1. LiAg2PSe4 (I-42m): M06-SX computed energy band gap 2.06 eV
2. MgZn2Se3 (100) (I-4m2), 4.0 Å slab: HSE03 computed energy band gap 3.35 eV
3. Ru4Ni3 (001) (C2/m), 7.6 Å slab: LDA computed energy band gap 0.00 eV
4. La2ZrScBiSb (Imm2): HSEsol computed energy band gap 0.00 eV
5. TiNiSi (10-10) (P-62m), 20.9 Å slab: HSE06 computed energy band gap 0.00 eV
6. CoSI (C2/m), sheet, 1 layer: PBEsol computed energy band gap 0.41 eV
7. Nb2MoGa2 (P4/mbm), (100) surface, 13.5 Å film: HISS computed energy band gap 0.00 eV
8. Na4C4PN3 (Fmm2): SCAN0 computed energy band gap 5.59 eV
9. TiTaW2 (010) (Imm2), 9.0 Å slab: PBEsol computed energy band gap 0.00 eV
10. HfZr2 (10-10) (P6/mmm), 8.6 Å slab: HISS computed energy band gap 0.00 eV [expt.: bulk HfZr2 (phase not stated): band gap = 0 eV (a metal, no gap)]
11. TiW2NbO8 (Cmmm): PBEsol computed energy band gap 0.00 eV
12. strontium molybdate (P2_1/c): HSE06 computed energy band gap 5.92 eV